Task: estimate the MVS result for Ta4SiSe8 in #216.
Answer: average DOS within approximately ±0.4 eV of the Fermi level 0.567 states/eV per atom

Q: What does AM05 give for Ba4Sr4Ca5 in #87?
A: The average DOS within approximately ±0.4 eV of the Fermi level is 1.519 states/eV per atom.

Task: estimate the PBEsol result for a neutral Ti antisite on the Pd site (TiPd) in TiPd4 in #87 (periodic cell with 30 atoms).
Answer: average DOS within approximately ±0.4 eV of the Fermi level 0.830 states/eV per atom

Task: estimate the LDA result for Fe2TlS2 in #139.
Answer: average DOS within approximately ±0.4 eV of the Fermi level 0.504 states/eV per atom

Q: What does optB88-vdW give for a Pd-on-Pt substitution (PdPt) (next to 10 Pt and 2 Sc) in ScPt7 in #225 (site fraction 1/28)?
A: The average DOS within approximately ±0.4 eV of the Fermi level is 0.954 states/eV per atom.

Task: estimate the OFR2 result for a Pb-on-Mo substitution (PbMo) in MoNi5 in #216 (site fraction 1/4).
Answer: average DOS within approximately ±0.4 eV of the Fermi level 1.134 states/eV per atom

Q: What does r2SCAN give for Y3Pt2Au3 in #157?
A: The average DOS within approximately ±0.4 eV of the Fermi level is 0.528 states/eV per atom.

Task: estimate the HISS result for BaCoGa2 in #11.
Answer: average DOS within approximately ±0.4 eV of the Fermi level 0.502 states/eV per atom

Task: estimate the HSE12 result for As substituting for Sb in Sc4SbTe3 in Cmmm (1 in 4).
Answer: average DOS within approximately ±0.4 eV of the Fermi level 0.449 states/eV per atom

Task: estimate the HSE06 result for LaFeAl11 in #2.
Answer: average DOS within approximately ±0.4 eV of the Fermi level 0.366 states/eV per atom

Q: What does PBEsol give for a W-on-Zr substitution (WZr) in ZrNbCo4 in #216 (site fraction 1/4)?
A: The average DOS within approximately ±0.4 eV of the Fermi level is 1.399 states/eV per atom, the electron spin polarization in an energy window around EF is -10.21 %, the total magnetization of the cell is 5.082 Bohr magnetons and the maximum atom-resolved spin moment is 0.444 Bohr magnetons.

Task: estimate the r²SCAN-L result for Nb5B2As in #69.
Answer: average DOS within approximately ±0.4 eV of the Fermi level 0.303 states/eV per atom

Task: estimate the HSE06 result for a Se-on-B substitution (SeB) in Sc2TiRh5B2 in #127 (site fraction 1/8).
Answer: average DOS within approximately ±0.4 eV of the Fermi level 0.215 states/eV per atom

Q: What does PBEsol give for CrPd2Au in #123?
A: The average DOS within approximately ±0.4 eV of the Fermi level is 0.909 states/eV per atom, the electron spin polarization in an energy window around EF is 74.16 %, the G_VRH is 76.86 GPa, the Young's modulus (Voigt–Reuss–Hill average) is 202.3 GPa, the elastic constant C11 is 252.4 GPa and the elastic constant C12 is 136.1 GPa.

Task: estimate the rVV10 result for a Pb-on-Sb substitution (PbSb) in SbAsTe3 in #12 (site fraction 1/6).
Answer: average DOS within approximately ±0.4 eV of the Fermi level 0.341 states/eV per atom

Q: What does HISS give for Pt5ZnAs in #123?
A: The average DOS within approximately ±0.4 eV of the Fermi level is 0.318 states/eV per atom.